Calculated properties

Task: estimate the MACE-MPA-0 (machine-learned potential) result for Y$_3$ScNi$_4$Sb$_4$ (space group P-43m, cubic) (remark: without LO-TO splitting).
Answer: maximum zone-center phonon frequency (no LO-TO splitting) 209 cm^-1